Calculated properties

## Aurivillius-phase SrBi2Ta2O9 (Cmc21), molybdenum on the tantalum site
DFT-r2SCAN results
remark: the spin is unsure
number of unpaired electrons in the +1 charge state: 0.0
number of unpaired electrons in the 0 charge state: 1
number of unpaired electrons in the -1 charge state: 0.0
m_loc(Mo), q = 0, PAW-sphere projection: 0.75 μ_B